r2SCAN+U gives MgCo2Mn2O8 (Imm2) (remark: without scattering by spins) a lattice thermal conductivity along a at 300 K by the Boltzmann equation in r2SCAN+U of 42.24 W/(m K), a lattice thermal conductivity along b at 300 K by the Boltzmann equation in r2SCAN+U of 48.46 W/(m K), a lattice thermal conductivity along c at 300 K by the Boltzmann equation in r2SCAN+U of 41.69 W/(m K), a lattice thermal conductivity in its best direction at 300 K by the Boltzmann equation in r2SCAN+U of 48.46 W/(m K) and a mean lattice thermal conductivity with one isotope of each element at 300 K by the Boltzmann equation in r2SCAN+U of 44.38 W/(m K).

r2SCAN+rVV10 gives Sr3CaTi4O12 (C2) a net moment of 0.00 μB per atom.

DFT (r2SCAN) predicts that a CuSiAsS(01-15) slab (R3m) (remark: may be polar) has a surface energy of 0.79 J/m².

DFT (r2SCAN) gives Co3SnO6 (P2/m) a volume of 10.2 Å³ per atom.

DFT (r2SCAN) predicts that a Nb5Ge3C(10-12) slab (P6_3/mcm) has a surface energy of 2.18 J/m².

hybrid DFT (HSE06) predicts that HfO2 (Pca2_1) has a computed least direct gap of 6.34 eV. In the lab, HfO2 (phase not stated) shows a smallest direct gap of 5.9 eV.

DFT (r2SCAN) gives LaAgSe2 (P2_1/c) a net moment of 0.00 μB per atom.

DFT (r2SCAN) predicts that Mg2CdZnSe4 (I-42m) has a bulk modulus of 53 GPa.